Computed values

formula  system  theory  remark  barrier to migrate 10 Å from its lowest site [eV]
extra Au atom in FSG dielectric (SiOF) (7% F)  net charge 0, mean of the cells  HSE06 on r2SCAN geometries  not checked against measurements; the glass is a bond-switching model  0.92
additional iridium atom in the amorphous ZrO₂ matrix  net charge +1, mean of the cells  r2SCAN+rVV10 on r2SCAN geometries  not checked against measurements; a learned potential made the glass; a saddle is unconfirmed  3.40
an extra Co atom in amorphous ZrSiO4  charge 0, mean over cells  PBEsol on r2SCAN geometries  not checked against measurements; a learned potential made the glass; an electronic state is unsure; charge or spin leaves the guest in some cells  1.91
additional ruthenium atom in the amorphous SrTiO₃ matrix  net charge 0, mean of the cells  DD-PBE0 on r2SCAN geometries  not checked against measurements; a learned potential made the glass; a lower path may be missing  2.87
additional palladium atom in the amorphous InGaZnO₄ matrix  net charge +2, mean of the cells  PBEsol on r2SCAN geometries  not checked against measurements; a learned potential made the glass; a saddle is unconfirmed; a lower path may be missing  2.81
additional manganese atom in the amorphous Al₂O₃ matrix  net charge 0, mean of the cells  PBEsol on r2SCAN geometries  not checked against measurements; a learned potential made the glass; charge or spin leaves the guest in some cells; an electronic state is unsure; a lower path may be missing  2.19
additional calcium atom in the amorphous Si₂N₂O matrix  net charge 0, mean of the cells  DD-PBE0 on r2SCAN geometries  not checked against measurements; a learned potential made the glass; the guest binds to a flaw of the glass in some cells; a lower path may be missing; the glass settles at the lowest site, which raises the barrier  3.66
additional ruthenium atom in the amorphous CaMgSi₂O₆ matrix  net charge +2, mean of the cells  r2SCAN+rVV10 on r2SCAN geometries  not checked against measurements; a learned potential made the glass; a lower path may be missing  2.63